Calculated properties

r2SCAN+rVV10 predicts that intermetallic CoCu4Ag4 (I4/mmm) (remark: not the ground state) has a density of states within about 0.2 eV of the Fermi level of 0.298 states/eV per atom, a spin polarisation near the Fermi level of -14.39 % and a largest spin moment on one atom of 1.990 μB.
r2SCAN+rVV10 predicts that zinc aluminum selenide (ZnAl2Se4) (R-3m) (remark: doubtful: it includes the strain energy of another functional's geometry) has a formation energy of -0.88 eV/atom.
PET-MAD-S 1.6 (machine-learned potential) predicts that indium gallium antimonide (In3GaSb4) (P4/mmm) has an elastic constant C44 of 15.45 GPa, a Poisson's ratio (Hill average) of 0.291, a longitudinal speed of sound in a polycrystal of 3.546 km/s, a transverse speed of sound in a polycrystal of 1.925 km/s and an elastic Debye temperature of 213.1 K.
DFT-LDA predicts that osmium iridium cobalt silicide (Os4IrCoSi2) (P-4m2) (on the lattice of Mo4IrCoSi2) has a density of states within about 0.2 eV of the Fermi level of 1.191 states/eV per atom, a spin polarisation near the Fermi level of -17.06 %, a largest spin moment on one atom of 1.112 μB, a magnetocrystalline anisotropy (positive for an easy axis) of -0.177 meV/atom, a magnetocrystalline anisotropy per volume (positive for an easy axis) of -2.114 MJ/m³ and an orbital moment of the most magnetic element of 0.062 μB.